{"formula": "LuO(OH)", "sg": "P2_1/m, #11", "xc": "r2SCAN", "mean atomic volume [Å³/atom]": 10.3}
{"formula": "RbSe2Br6", "sg": "C2/c, #15", "xc": "r2SCAN+rVV10", "mean atomic volume [Å³/atom]": 37.6}
{"formula": "La2Pd4CuP3", "sg": "P-4m2, #115", "xc": "r2SCAN", "mean atomic volume [Å³/atom]": 17.9}
{"formula": "MgHfMoO6", "sg": "P4_2nm, #102", "xc": "r2SCAN", "mean atomic volume [Å³/atom]": 11.5}
{"formula": "Mg7In", "sg": "P-6m2", "xc": "r2SCAN", "mean atomic volume [Å³/atom]": 22.4}
{"formula": "MgPt2Si2", "sg": "C2/m, #12", "xc": "r2SCAN", "mean atomic volume [Å³/atom]": 16.5}
{"formula": "Sr3NiTc2O9", "sg": "P-3m1, #164", "xc": "r2SCAN+U", "mean atomic volume [Å³/atom]": 12.2}
{"formula": "Ca2AuZn4Ga3", "sg": "P-4m2, #115", "xc": "r2SCAN", "mean atomic volume [Å³/atom]": 19.0}
{"formula": "K6OBr2Cl2", "sg": "C2/m, #12", "xc": "r2SCAN+rVV10", "mean atomic volume [Å³/atom]": 32.8}
{"formula": "ErCuO3", "sg": "Pbcm, #57", "xc": "r2SCAN", "mean atomic volume [Å³/atom]": 11.7}
{"formula": "Ba2Sr(AsO4)2", "sg": "R-3m, #166", "xc": "r2SCAN", "mean atomic volume [Å³/atom]": 15.3}
{"formula": "HgMnCl4", "sg": "R-3m, #166", "xc": "r2SCAN+U+rVV10", "mean atomic volume [Å³/atom]": 24.2}
{"formula": "Pd7PtCu4", "sg": "P-1, #2", "xc": "r2SCAN", "mean atomic volume [Å³/atom]": 13.9}
{"formula": "Sc3Hf4Zr2", "sg": "P-1, #2", "xc": "r2SCAN", "mean atomic volume [Å³/atom]": 23.0}
{"formula": "PS2", "sg": "P2_1, #4", "xc": "r2SCAN+rVV10", "mean atomic volume [Å³/atom]": 22.2}
{"formula": "MgTiIn2", "sg": "P4/mmm", "xc": "r2SCAN", "mean atomic volume [Å³/atom]": 20.3}
{"formula": "Ba2AgP", "sg": "R3m, #160", "xc": "r2SCAN+rVV10", "mean atomic volume [Å³/atom]": 37.5}
{"formula": "Ba2MgAu4Si3", "sg": "P-4m2, #115", "xc": "r2SCAN", "mean atomic volume [Å³/atom]": 21.9}
{"formula": "CmTiO4", "sg": "P2/c", "xc": "r2SCAN", "mean atomic volume [Å³/atom]": 12.1}
{"formula": "MnNpF6", "sg": "Fm-3m", "xc": "r2SCAN+U", "mean atomic volume [Å³/atom]": 19.5}
{"formula": "Li2AgNbS4", "sg": "Pmn2_1, #31", "xc": "r2SCAN", "mean atomic volume [Å³/atom]": 22.3}
{"formula": "Ti4SiN2S", "sg": "P-6m2, #187", "xc": "r2SCAN", "mean atomic volume [Å³/atom]": 12.3}
{"formula": "Y3Co6Ge5", "sg": "Pmmn, #59", "xc": "r2SCAN", "mean atomic volume [Å³/atom]": 16.0}
{"formula": "RbAg2Br3", "sg": "Cmcm, #63", "xc": "r2SCAN+rVV10", "mean atomic volume [Å³/atom]": 31.5}